DFT results

compound  symmetry  system  functional  remark  result
Li/Sc co-substituted ZnO in the layered hexagonal phase, kept flat, with cation-site fractions of 4.17% and 4.17%, respectively  -  zero stress, one Zn₄₄Li₂Sc₂O₄₈ special quasirandom structure (SQS)  DFT (LDA)  not checked against measurements  energy relative to the wurtzite phase 94.1 meV per formula unit
Al₂O₃/GaN(0001) stack  -  interstitial H (charge -1; 4.2 Å into the amorphous Al2O3 from the interface at the Ga face (0001) of GaN; nearest its centre are H at 0.0 Å, Al at 1.6 Å and Al at 2.1 Å) in a stack  PBEsol on HSE06 geometries  atoms' shifts narrowly missed their lab check; one small model of the interface; the glass has partly ordered  initial-state O 1s binding-energy shift caused by the defect (one atom 2.6 Å from the defect's centre) -0.44 eV; initial-state O 1s binding-energy shift caused by the defect (one atom 2.7 Å from the defect's centre) -0.51 eV; initial-state Al 2p binding-energy shift caused by the defect (one atom 2.8 Å from the defect's centre) -0.34 eV; initial-state O 1s binding-energy shift caused by the defect (one atom 2.9 Å from the defect's centre) -0.15 eV; initial-state Al 2p binding-energy shift caused by the defect (one atom 2.9 Å from the defect's centre) -0.49 eV; initial-state Al 2p binding-energy shift caused by the defect (one atom 3.0 Å from the defect's centre) -0.07 eV
4-layer stack of MoSi2N4 in AbBcBbA CaAbAaC AbBcBbA BcCaCcB stacking  -  sites labeled bottom to top, uppercase for anions and lowercase for cations  rev-vdW-DF2  not checked against measurements  valence band maximum relative to the vacuum above -5.271 eV; conduction band minimum relative to the vacuum above -3.831 eV
amorphous InGaZnO_x (In/Ga/Zn molar ratio 10/1/1)  -  In atom (with a share of the trapped electrons; neighbours O at 2.14, 2.24, 2.24, 2.32 and 2.35 Å; nearest metal In at 2.93 Å; 2.67 Å from the defect) at interstitial H (charge -1; as a hydroxyl; nearest metals In at 2.5 Å, In at 2.7 Å, In at 2.8 Å, Ga at 2.8 Å and Ga at 2.9 Å)  DFT-r2SCAN  not checked against measurements; a learned potential made the glass; it may ionize in a larger cell; metals trap two of the electrons, and in HSE06 such forms are almost never as stable as charge +1; without the cell's charged background, about 0.2 eV higher per unit of positive charge; with the core hole its sign may differ  initial-state In 1s binding-energy shift (relative to its element's mean in the defect-free film) 0.23 eV; initial-state In 1s binding-energy shift (relative to the same atom without the defect) -0.12 eV
RhCl(PF₃)* dissociation to Rh(PF₃)* + Cl* at the (100) surface of rhodium  -  -  harmonic transition-state theory on r²SCAN+rVV10//rev-vdW-DF2  the same calculation in rev-vdW-DF2 missed its lab check on barriers; a ligand is bound by another atom than usual  log10 of the backward rate constant in s⁻¹ (300 °C, per site at unit coverages) 8.2
bixbyite In₂O₃  -  Zn_In-N_O complex, charge +4, C1 symmetry, local vibrational mode: the 2nd highest of 4 found about its light atoms, mainly a stretch of O-N  RPBE at r²SCAN's lattice  its lab check passed, but had no case like this; the defect has a further local mode, which wasn't calculated  harmonic wavenumber 1242 cm-1
aqueous oxidation of the Si-H bond of Si(SiH3)(CH3)(OH)-H (a cluster model of silicon with carbon) by peracetic acid  -  microsolvated by 3 additional H2O, c(etchant) = 1 mol/L, oxidation in multiple steps  B3LYP-D4/C-PCM  this method missed its lab check  Gibbs energy rise at 25 °C (between the two points that set ωB97M-V's barrier) 91.3 kJ/mol
diamond-cubic Ge  Fd-3m  In on Ge's site next to a vacancy of Ge, at the measured lattice, charge 0, spin 1/2, about C2h symmetry, nucleus: Ge with 3 Ge at 2.45 to 2.49 Å and 1 In at 2.90 Å, 3.8 Å from the atom with the most spin, mean of 4 alike  DD-PBE0 on HSE06 geometries  probably depends on the cell's size; sensitive to the k-mesh  net spin on the atom (in its Voronoi cell) 0.016 electrons
a 4-atom Nb cluster on bare TiN(111), ending in Ti  -  unreacted with the surface  RPBE  the same calculation in r2SCAN+rVV10 missed its lab check; the slab's magnetism may be an artefact  energy of the heaped or upright form less the flat-lying form 1.36 eV
h-BN  P63/mmc  Mg on B's site next to interstitial H, at the measured lattice, charge -1, spin 1/2, about Cs symmetry, nucleus: B with 3 N at 1.48 to 1.51 Å, with the most spin  r²SCAN on HSE06 geometries  this charge is never the stable one; in a test radical the isotropic part was over 25% off the all-electron value  isotropic ¹¹B hyperfine coupling a 104 MHz; axial ¹¹B hyperfine coupling b (A∥ = a + 2b) 27.0 MHz
bare Si(100), with buckled dimers (p(2×2))  -  surface Si atom (bonded to 3 Si, and to O of the adsorbate; 0.3 Å below the adsorbate-free surface's top heavy atom; one of 2 alike) beside reacted MoO2Cl2 (split into ClMoO2 (on Si) and Cl (on Si)), coverage 0.85 per nm²  r²SCAN ΔSCF on r²SCAN+rVV10 geometries  its lab check passed, but had no case like this; other products may be lower  core-level Si 2p3/2 binding energy (from the vacuum level of the adsorbate-free surface, calibrated to one measured line) 104.98 eV; core-level Si 2p3/2 binding-energy shift (relative to the substrate's own line) 0.74 eV; initial-state part of the Si 2p3/2 shift (relative to the substrate's own line) 0.52 eV; final-state (screening) part of the Si 2p3/2 shift (relative to the substrate's own line) 0.22 eV
aqueous cleavage of the Si-O bond of Si-OH at a bridgehead of the cage Si(OSiH2O)3SiH (a cluster model of SiO2) by water (helped by H3PO4)  -  3 extra explicit H2O, [etchant] = 1 M, associative pathway  LC-ωPBE-D3(BJ)/SMD//B3LYP-D4  this method missed its lab check  Gibbs energy of the reactant complex relative to the separated reactants (25 °C) 14.7 kJ/mol; Gibbs energy of the first transition state relative to the separated reactants (Si-O forms, 25 °C) 69.9 kJ/mol; Gibbs energy of the intermediate relative to the separated reactants (adduct, 25 °C) 58.6 kJ/mol; Gibbs energy of the second transition state relative to the separated reactants (Si-O breaks and 2 H transfers, 25 °C) 72.9 kJ/mol; Gibbs energy of the product complex relative to the separated reactants (25 °C) 27.0 kJ/mol
GaN  P63mc  Li on Ga's site at the threading edge (a-type) dislocation, Burgers vector 1/3⟨11-20⟩, line along [0001], glide plane (1-100), core structure: 5/7 ring, one defect per 10.4 Å of line  HSE06 on r²SCAN geometries  the same calculation in r2SCAN missed its lab check in Si  binding energy to the dislocation (positive if they attract, Fermi level 51% of the way up the gap, charge 0 at the core and -2 in the bulk) 2.99 eV; binding energy to the dislocation (positive if they attract, charge 0) 4.66 eV; binding energy to the dislocation (positive if they attract, charge -2) 0.98 eV
a shorted capacitor of polar (Pca21) Hf0.5Zr0.5O2 (111) between Ru(0001) electrodes  -  6 cation planes thick, ordered alloy, hcp Ru strained to fit the film, abrupt single-domain model, polarization counted from cubic fluorite, with Nb in place of the metal of the electrode's first plane at its top interface, polarized toward the top interface, planes counted from the interface that the polarization points away from  r²SCAN+rVV10  not checked against measurements; the film became distorted at an interface  out-of-plane polar cation-anion offset in cation plane 1 0.12 Å; out-of-plane polar cation-anion offset in cation plane 2 0.15 Å; out-of-plane polar cation-anion offset in cation plane 3 0.14 Å; out-of-plane polar cation-anion offset in cation plane 4 0.14 Å; out-of-plane polar cation-anion offset in cation plane 5 0.14 Å; out-of-plane polar cation-anion offset in cation plane 6 0.09 Å
low-density non-crystalline InGaZnO₄ (mass density 5.24 g/cm³)  -  O atom (bonded to 1 In and 2 Ga; 3.05 Å from the defect) at an O vacancy with one H 2.5 Å away (charge -1; as H on metal; the missing O was bonded to 2 In and 2 Zn; the metals nearest to the vacant site are In at 1.7 Å, Zn at 1.8 Å, In at 2.1 Å, Zn at 2.3 Å and Ga at 3.4 Å)  HSE06 on r²SCAN geometries  such values missed their lab check; a learned potential made the glass; it may ionize in a larger cell; metals trap two of the electrons, and in HSE06 such forms are almost never as stable as charge +1  quadrupole coupling C_Q of ¹⁷O 5.22 MHz
O-deficient orthorhombic Pca2_1 HfO₂ with uncompensated vacancies on 3.12% of the O sites  -  (111) film, 0% biaxial strain, Hf₃₂O₆₂ supercell, uniform switching with polar and spacer layers exchanging roles  r²SCAN+rVV10  this method missed its lab check; another path to the same state is lower; real films switch at far lower fields  intrinsic coercive field from the path's steepest slope (forward) 17.6 MV/cm; intrinsic coercive field from the path's steepest slope (backward) 14.4 MV/cm